Calculated properties

## beta-gallia in C2/m, oxygen-site nitrogen (N(O)), O site with Ga coordination number 3 and average bond distance 1.91 Å, supercell moment 0 μB for charge +3, 1 μB for charge +2, metastable atomic arrangement for charge +3
HISS results
remark: one charge is never the lowest (negative U); a lower electronic state was found; such barriers missed their lab check, and real ones can be far lower
Eb,n (classical, CC diagram, q = +3 before capture): 1.09 eV
Marcus barrier for conduction-band electron capture by the +3 charge state: 0.99 eV

## quartz (silicon(IV) oxide) in P3₂21, interstitial gold atom (Auᵢ), spin state with total moment 1 μB for defect charge +2 and 0 μB for defect charge +1
HISS results
remark: such barriers missed their lab check, and real ones can be far lower
classical hole-capture energy barrier from the crossing of the configuration-coordinate curves, initial charge +1: 0.01 eV
non-radiative hole-capture barrier by Marcus theory, starting from charge state +1: 0.00 eV

## β-Si3N4 in P63/m, Ag on Si's site, net spin 1 μB at charge -2 and 0 μB at charge -3
HISS results
remark: such barriers missed their lab check, and real ones can be far lower
Eb,n (classical, CC diagram, q = -2 before capture): 2.21 eV
Marcus barrier for conduction-band electron capture by the -2 charge state: 1.87 eV

## monoclinic hafnium dioxide in P2₁/c, hafnium-site silver (Ag(Hf)), spin state with total moment 1 μB for defect charge -2 and 0 μB for defect charge -3
HISS results
remark: such barriers missed their lab check, and real ones can be far lower
Eb,n (classical, CC diagram, q = -2 before capture): 0.58 eV
Marcus barrier for conduction-band electron capture by the -2 charge state: 0.57 eV

## GaN (gallium mononitride), nitrogen-site silicon (Si(N)), spin state with total moment 0 μB for defect charge +5 and 1 μB for defect charge +4
DFT-r2SCAN results
remark: it has rearranged away from the named sites; one charge is never the lowest (negative U); the same atoms are lower as another defect; an unsure charge correction; the carrier changes its orbital on the way; from an extrapolated curve; such barriers missed their lab check, and real ones can be far lower
Eb,n (classical, CC diagram, q = +5 before capture): 0.79 eV

## 4H-SiC in P63mc, Mg on Si's site next to a vacancy of C, on the hexagonal site of Si and the quasi-cubic site of C, net spin 1 μB at charge +1 and 0 μB at charge 0
HISS results
remark: from an extrapolated curve; such barriers missed their lab check, and real ones can be far lower
classical hole-capture energy barrier from the crossing of the configuration-coordinate curves, initial charge 0: 0.01 eV

## diamond cubic Si in Fd-3m, Te on Si's site next to a vacancy of Si, net spin 1 μB at charge -1 and 0 μB at charge -2
DFT-r2SCAN results
remark: it has rearranged away from the named sites; one vibration describes it poorly; such barriers missed their lab check, and real ones can be far lower
Eb,n (classical, CC diagram, q = -1 before capture): 0.07 eV

## zinc blende Si₀.₅Ge₀.₅ in F4̄3m, silicon-site yttrium (Y(Si)), chemically ordered alloy, total spin moment of 0 μ_B in the +1 charge state and 1 μ_B in the 0 charge state
DFT-HSE06 results
remark: one vibration describes it poorly; such barriers missed their lab check, and real ones can be far lower
classical hole-capture energy barrier from the crossing of the configuration-coordinate curves, initial charge 0: 0.06 eV
non-radiative hole-capture barrier by Marcus theory, starting from charge state 0: 0.02 eV

## monoclinic zirconium oxide, interstitial fluorine atom (Fᵢ), spin state with total moment 1 μB for defect charge 0 and 0 μB for defect charge -1, metastable form of the defect at charge -1
DFT-r2SCAN results
remark: the host also self-traps holes; from an extrapolated curve; such barriers missed their lab check, and real ones can be far lower
classical hole-capture energy barrier from the crossing of the configuration-coordinate curves, initial charge -1: 0.02 eV
non-radiative hole-capture barrier by Marcus theory, starting from charge state -1: 0.04 eV

## InGaZnO₄ (indium gallium zinc oxide) in P2/m, oxygen-site phosphorus (P(O)), ordered cation arrangement, O site bonded to 2 Ga and 2 Zn at 2.03 Å on average, net magnetization 1 μB (q = +2), 0 μB (q = +1)
DFT-r2SCAN results
remark: one charge is never the lowest (negative U); such barriers missed their lab check, and real ones can be far lower
Eb,n (classical, CC diagram, q = +2 before capture): 0.06 eV
Marcus barrier for conduction-band electron capture by the +2 charge state: 0.09 eV
classical hole-capture energy barrier from the crossing of the configuration-coordinate curves, initial charge +1: 0.04 eV
non-radiative hole-capture barrier by Marcus theory, starting from charge state +1: 0.05 eV

## diamond-cubic Ge in Fd-3m, Hg on Ge's site, net spin 1 μB at charge -1 and 0 μB at charge -2
DFT-HSE06 results
remark: the carrier changes its orbital on the way; such barriers missed their lab check, and real ones can be far lower
Eb,n (classical, CC diagram, q = -1 before capture): 0.45 eV
Marcus barrier for conduction-band electron capture by the -1 charge state: 0.89 eV
non-radiative hole-capture barrier by Marcus theory, starting from charge state -2: 0.37 eV

## GaAs (gallium monoarsenide), gallium-site platinum (Pt(Ga)), spin state with total moment 2 μB for defect charge +1 and 3 μB for defect charge 0
DD-r2SCAN results
remark: the spin is unsure; from an extrapolated curve; such barriers missed their lab check, and real ones can be far lower
classical hole-capture energy barrier from the crossing of the configuration-coordinate curves, initial charge 0: 0.09 eV

## ordered Hf₀.₅Zr₀.₅O₂ in Pc, hafnium-site tungsten (W(Hf)), spin state with total moment 1 μB for defect charge +1 and 2 μB for defect charge 0
HISS results
remark: such barriers missed their lab check, and real ones can be far lower
Eb,n (classical, CC diagram, q = +1 before capture): 0.63 eV
Marcus barrier for conduction-band electron capture by the +1 charge state: 0.62 eV

## sapphire (aluminium oxide), aluminum-site ruthenium (Ru(Al)), spin state with total moment 1 μB for defect charge -2 and 2 μB for defect charge -3, metastable form of the defect at charge -2
DD-r2SCAN results
remark: one charge is never the lowest (negative U); such barriers missed their lab check, and real ones can be far lower
Eb,n (classical, CC diagram, q = -2 before capture): 0.00 eV
Marcus barrier for conduction-band electron capture by the -2 charge state: 0.00 eV